Simulation summary

monoclinic In4Ga3AlN8 (Pm, no. 6), [001]–[010] shear strain: +4.5%
functional: PBE
mean distance to the nearest neighbour: 2.011 Å
shortest distance from In to its first shell of neighbours: 2.109 Å
longest distance from In to its first shell of neighbours: 2.241 Å